DFT results

compound  system  method  remark  initial-state Ga 1s binding-energy shift (relative to its element's mean in the defect-free film) [eV]  initial-state Ga 1s binding-energy shift (relative to the same atom without the defect) [eV]
InGaZnO4 quenched into the amorphous state at 270 K ps⁻¹  Ga atom (bonded to 4 O; 3.17 Å from the defect) at interstitial H (charge -1; as H on metal; nearest metals In at 1.8 Å, Zn at 2.0 Å, Zn at 2.5 Å, Ga at 3.2 Å and Zn at 3.2 Å)  r2SCAN  not checked against measurements; a learned potential made the glass; usually not the lowest form at this charge; includes a lasting rearrangement of the glass; without the cell's charged background, about 0.2 eV higher per unit of positive charge; with the core hole its sign may differ  0.01  -0.01